First-principles data

| crystal | system | theory | remark | isotropic ¹¹⁹Sn hyperfine coupling constant A_iso [MHz] | ¹¹⁹Sn dipolar hyperfine coupling T (A∥ = a_iso + 2T) [MHz] |
|---|---|---|---|---|---|
| rutile stannic oxide | cadmium on the tin site (Cd_Sn), charge +1, spin 3/2, about C1 symmetry, nucleus: Sn with 6 O at 2.06 to 2.07 Å, 3.92 Å from the atom with the most spin, mean of 2 alike | PBEsol on HSE06 geometries | another electronic state than HSE06's; the isotropic part lacks core polarization | 32.8 | -1.08 |